Crystal & Space group & Theory & Crystal density [g/cm³] & Mean distance to the closest neighbouring atom [Å] & Length of lattice vector a [Å] & Unit-cell parameter b [Å] & c-axis length [Å] & Average of the 4 shortest interatomic distances from the Sn site [Å] \\
\hline
ZrSn2Si3O12 & P1 & PBEsol & 3.769 & 1.714 & 5.148 & 5.671 & 9.299 & 1.957 \\